Computed values

r2SCAN predicts that TaAg₃S₄ (P4̄3m) has a volumetric mass density of 4.67 g/cm³, a decomposition energy (negative if stable) of -20 meV atom⁻¹ and a cohesive energy Ec of 4.12 eV atom⁻¹.
r2SCAN gives SnAl₄Rb₂Te₈ (C2) a volumetric mass density of 4.55 g/cm³, a decomposition energy (negative if stable) of 46 meV atom⁻¹ and a cohesive energy Ec of 3.19 eV atom⁻¹.
r2SCAN gives AgNbO3 (R3c) a volumetric mass density of 6.73 g/cm³, a decomposition energy (negative if stable) of 16 meV atom⁻¹ and a cohesive energy Ec of 5.63 eV atom⁻¹. In experiments on AgNbO3 (perovskite type), the density is 6.782 g/cm³ (X-ray cell volume).
r2SCAN gives Ga₂Zn₃Cu (P4/mmm) a volumetric mass density of 7.59 g/cm³, a decomposition energy (negative if stable) of 105 meV atom⁻¹, a cohesive energy Ec of 2.28 eV atom⁻¹ and a D(EF) of 0.29 per eV per atom.